Simulation summary

non-crystalline In-Ga oxide of metal composition In:Ga = 1:2, O atom (bonded to 1 In and 2 Ga; 2.59 Å from the defect) at interstitial H (charge -1; as H on metal; nearest metals Ga at 1.7 Å, In at 1.9 Å, In at 2.4 Å, Ga at 2.9 Å and Ga at 3.4 Å); r2SCAN (remark: not checked against measurements; a learned potential made the glass; usually not the lowest form at this charge; without the cell's charged background, about 0.2 eV higher per unit of positive charge; with the core hole its sign may differ); O 1s binding energy shift in the initial-state approximation, relative to the O mean in the pristine film: -0.26 eV; O 1s binding energy shift without final-state effects, relative to the same atom in the absence of the defect: -0.09 eV
non-crystalline Ga-Zn oxide of metal composition Ga:Zn = 2:1, O atom (bonded to 1 Ga and 3 Zn; 2.85 Å from the defect) at an O vacancy holding two H (charge +2; as one H on metal and a hydroxyl; the missing O was bonded to 2 Ga and 2 Zn; nearest metals Ga at 1.9 Å, Zn at 1.9 Å, Ga at 2.4 Å, Zn at 2.5 Å and Zn at 3.3 Å); r2SCAN (remark: not checked against measurements; a learned potential made the glass; without the cell's charged background, about 0.2 eV higher per unit of positive charge; with the core hole its sign may differ); O 1s binding energy shift in the initial-state approximation, relative to the O mean in the pristine film: 0.31 eV; O 1s binding energy shift without final-state effects, relative to the same atom in the absence of the defect: 0.33 eV
a-In–Ga–Zn–O with cation ratio In:Ga:Zn = 1:3:6, O atom (bonded to 1 In, 1 Ga and 2 Zn; 3.04 Å from the defect) at an O vacancy holding two H (charge 0; as two H on metals; the missing O was bonded to 1 Ga and 3 Zn; nearest metals Ga at 1.6 Å, Zn at 2.1 Å, Zn at 2.2 Å, Zn at 2.7 Å and Zn at 3.4 Å); r2SCAN (remark: not checked against measurements; a learned potential made the glass; with the core hole its sign may differ); O 1s binding energy shift in the initial-state approximation, relative to the O mean in the pristine film: -0.32 eV; O 1s binding energy shift without final-state effects, relative to the same atom in the absence of the defect: -0.22 eV
amorphous Ga$_{2}$O$_{3}$ (a-Ga$_{2}$O$_{3}$), O atom (bonded to 3 Ga; 2.70 Å from the defect) at interstitial H (charge -1; as a hydroxyl; nearest metals Ga at 2.4 Å, Ga at 2.5 Å, Ga at 2.7 Å, Ga at 3.3 Å and Ga at 3.3 Å); r2SCAN (remark: not checked against measurements; a learned potential made the glass; metals trap two of the electrons; includes a lasting rearrangement of the glass; without the cell's charged background, about 0.2 eV higher per unit of positive charge; with the core hole its sign may differ); O 1s binding energy shift in the initial-state approximation, relative to the O mean in the pristine film: -0.42 eV; O 1s binding energy shift without final-state effects, relative to the same atom in the absence of the defect: -0.01 eV